{"formula": "Ag2AuIn", "sg": "P4/mmm", "xc": "AM05", "mean density of states in a window of roughly ±0.2 eV centred on EF [states/eV per atom]": 0.284, "Fermi velocity averaged over the Fermi surface [10⁵ m/s]": 12.23}